A surface O atom (bonded to 3 Al, and to Si of the adsorbate; 0.1 Å below the adsorbate-free surface's top heavy atom; one of 2 alike) beside the adsorbed product of the step SiH3* → SiH2* + H* (earlier: SiH3(NiPr2) dissociates at its bond to NiPr2) on clean α-Al2O3(0001) surface (coverage 0.73 × 10¹⁴ cm⁻²) was studied in HSE06 ΔSCF on r²SCAN+rVV10 geometries (remark: its lab check passed, but had no case like this; the product may have lower forms), where its core-level O 1s binding energy (from the vacuum level of the adsorbate-free surface, calibrated to one measured line) equals 536.15 eV and its core-level O 1s binding-energy shift (relative to the substrate's own line) equals 0.91 eV.
Within PBEsol ΔSCF on r²SCAN+rVV10 geometries, a surface O atom (bonded to H and 2 La; donating an H bond to S; 0.1 Å below the adsorbate-free surface's top heavy atom; one of 2 alike) beside reacted H2S (split into SH (on La) and H (on O)) on hydroxylated hexagonal La2O3(0001), with 10.0 OH per nm² (coverage 0.83 per nm²) (remark: its lab check passed, but had no case like this; one of several forms of this termination; the surface is metastable, as it has a lower form; other products may be lower; a little less sure, as it converged slowly) is found to have a core-level O 1s binding energy (from the vacuum level of the adsorbate-free surface, calibrated to one measured line) of 533.67 eV.
An O atom (in C2H5O; bonded to C, and to Zr of the surface; accepting an H bond from O) of reacted EtOH (split into C2H5O (on Zr) and H (on O)) on bare monoclinic ZrO2(001) (coverage 0.93 per nm²) was studied in r²SCAN ΔSCF on r²SCAN+rVV10 geometries (remark: its lab check passed, but had no case like this; the surface is metastable, as it has a lower form; other products may be lower), where its core-level O 1s binding energy (from the vacuum level of the adsorbate-free surface, calibrated to one measured line) equals 536.58 eV, its core-level O 1s binding-energy shift (relative to the substrate's own line) equals 0.90 eV, its initial-state part of the O 1s shift (relative to the substrate's own line) equals 0.16 eV and its final-state (screening) part of the O 1s shift (relative to the substrate's own line) equals 0.74 eV.
A surface O atom (bonded to 3 Hf; 3.9 Å below the adsorbate-free surface's top heavy atom) beside reacted SiH3Cl (split into SiH3 (on O) and Cl (on Hf)) on amorphous HfO2 with 6.7 OH groups/nm² (coverage 0.84 × 10¹⁴ cm⁻²) was studied in HSE06 ΔSCF on r²SCAN+rVV10 geometries (remark: its lab check passed, but had no case like this; one small patch, and a learned potential made the glass; other products may be lower), where its core-level O 1s binding energy (from the vacuum level of the adsorbate-free surface, calibrated to one measured line) equals 534.19 eV and its core-level O 1s binding-energy shift (relative to the substrate's own line) equals -0.16 eV.
Within r²SCAN ΔSCF on r²SCAN+rVV10 geometries, a surface O atom (bonded to H and Si, and to Ru of the adsorbate; donating an H bond to O; 1.6 Å below the adsorbate-free surface's top heavy atom) beside the adsorbed product of the step O-H* + O-Ru(EtCp)* → (O)2Ru* + EtCpH (earlier: Ru(EtCp)(dmpd) binds at O-H and loses dmpd as Hdmpd; dmpd = 2,4-dimethylpentadienyl) on amorphous SiO2 with 4.1 OH groups/nm² (coverage 0.69 × 10¹⁴ cm⁻²) (remark: its lab check passed, but had no case like this; one small patch, and a learned potential made the glass; the surface is metastable, as it has a lower form; the product may have lower forms) is found to have a core-level O 1s binding energy (from the vacuum level of the adsorbate-free surface, calibrated to one measured line) of 538.40 eV, a core-level O 1s binding-energy shift (relative to the substrate's own line) of 0.20 eV, an initial-state part of the O 1s shift (relative to the substrate's own line) of 0.26 eV and a final-state (screening) part of the O 1s shift (relative to the substrate's own line) of -0.06 eV.
An O atom (bonded to H and C, and to Zn of the surface; donating an H bond to F) of intact adsorbed iPrOH on fluorinated ZnO(10-10) surface of wurtzite, 11.9 F per nm² (coverage 0.75 × 10¹⁴ cm⁻²) was studied in HSE06 ΔSCF on r²SCAN+rVV10 geometries (remark: its lab check passed, but had no case like this; the surface is metastable, as it has a lower form; a bond of the surface opens), where its core-level O 1s binding energy (from the vacuum level of the adsorbate-free surface, calibrated to one measured line) equals 539.85 eV and its core-level O 1s binding-energy shift (relative to the substrate's own line) equals 2.60 eV.
An O atom (bonded to 2 H, and to Si of the surface) of intact adsorbed H2O on clean β-Si3N4(10-10) surface (coverage 0.76 × 10¹⁴ cm⁻²) was studied in r²SCAN ΔSCF on r²SCAN+rVV10 geometries (remark: its lab check passed, but had no case like this; less sure, as electrons probably drifted into a level that the hole pulls down), where its core-level O 1s binding energy (from the vacuum level of the adsorbate-free surface, calibrated to one measured line) equals 543.04 eV.
A surface O atom (bonded to H and Ga, and to Ga of the adsorbate; 0.3 Å below the adsorbate-free surface's top heavy atom) beside the adsorbed product of the step O-GaMe2* + O3 → O-GaMe(OOOMe)* (earlier: GaMe3 binds at O-H and loses Me as CH4) on hydroxyl-terminated beta-Ga2O3 (010) surface carrying 5.8 OH/nm² at terminal sites and 5.8 OH/nm² at bridging sites (coverage 0.73 × 10¹⁴ cm⁻²) was studied in PBEsol ΔSCF on r²SCAN+rVV10 geometries (remark: its lab check passed, but had no case like this; the product may have lower forms), where its core-level O 1s binding energy (from the vacuum level of the adsorbate-free surface, calibrated to one measured line) equals 537.69 eV and its core-level O 1s binding-energy shift (relative to the substrate's own line) equals 1.92 eV.
A surface O atom (bonded to 3 In, and to Si of the adsorbate; 0.2 Å above the adsorbate-free surface's top heavy atom) beside reacted SiH2I2 (split into H2ISi (on O) and I (on In)) on bixbyite In2O3 exposing an adsorbate-free (111) plane (coverage 0.56 × 10¹⁴ cm⁻²) was studied in r²SCAN ΔSCF on r²SCAN+rVV10 geometries (remark: its lab check passed, but had no case like this; other products may be lower), where its core-level O 1s binding energy (from the vacuum level of the adsorbate-free surface, calibrated to one measured line) equals 536.72 eV, its core-level O 1s binding-energy shift (relative to the substrate's own line) equals 1.78 eV, its initial-state part of the O 1s shift (relative to the substrate's own line) equals 1.06 eV and its final-state (screening) part of the O 1s shift (relative to the substrate's own line) equals 0.72 eV.
Within HSE06 ΔSCF on r²SCAN+rVV10 geometries, a surface O atom (bonded to Ga and 2 Zn; 2.8 Å below the adsorbate-free surface's top heavy atom) beside intact adsorbed (3-dimethylaminopropyl)dimethylindium on amorphous InGaZnO4 with 6.9 OH groups/nm² (coverage 0.86 × 10¹⁴ cm⁻²) (remark: its lab check passed, but had no case like this; one small patch, and a learned potential made the glass; the surface is metastable, as it has a lower form; partly dissociated, with a bond stretched by over 18%; a bond of the surface opens) is found to have a core-level O 1s binding energy (from the vacuum level of the adsorbate-free surface, calibrated to one measured line) of 534.82 eV and a core-level O 1s binding-energy shift (relative to the substrate's own line) of 0.29 eV.
Within r²SCAN ΔSCF on r²SCAN+rVV10 geometries, an O atom (bonded to C and Al, and to Ti of the surface) of intact adsorbed AlMe2(OiPr) on bare anatase TiO2(101) (coverage 0.86 per nm²) (remark: its lab check passed, but had no case like this) is found to have a core-level O 1s binding energy (from the vacuum level of the adsorbate-free surface, calibrated to one measured line) of 536.79 eV, a core-level O 1s binding-energy shift (relative to the substrate's own line) of 1.20 eV, an initial-state part of the O 1s shift (relative to the substrate's own line) of 0.14 eV and a final-state (screening) part of the O 1s shift (relative to the substrate's own line) of 1.06 eV.
A surface O atom (bonded to Ir, and to C of the adsorbate; 0.7 Å above the adsorbate-free surface's top heavy atom) beside reacted Co(CO)3(NO) (split into C2CoNO3 (on Ir) and CO (on Ir and O)) on Ir(111)-(2×2) with 0.25 ML of O in fcc sites (coverage 0.98 × 10¹⁴ cm⁻²) was studied in RPBE ΔSCF on r²SCAN+rVV10 geometries (remark: its lab check passed, but had no case like this; other products may be lower), where its core-level O 1s binding energy (from the Fermi level, calibrated to one measured line) equals 530.72 eV.